Q: What does HISS give for a •N≡Ga3 dangling bond with an added F, near the interface of SiO2 on polar-face GaN (1.1 Å inside GaN from interface 2, SiO2/GaN on the (000-1) N face) (remark: one site in one model; a metastable level in HSE06; a lower structure may be missing; a nearby site is lower; a lower state of another sort isn't counted; the carrier is trapped on other atoms nearby; the same calculation in HSE06 missed its lab check)?
A: The Fermi level position above the GaN VBM where the stable charge state changes between +1 and 0 is 0.66 eV.

Task: estimate the HSE06 hybrid DFT result for C on Ga's site with added H near the interface of Si3N4 on the polar faces of GaN (0.5 Å inside GaN from interface 1, Si3N4/GaN on the (0001) Ga face) (remark: one site in one model; one charge is only metastable; includes a wider rearrangement of the stack; this method missed its lab check).
Answer: Fermi level position above the GaN VBM where the stable charge state changes between 0 and -1 3.50 eV and Fermi level position above the GaN VBM where the stable charge state changes between -1 and -2 3.51 eV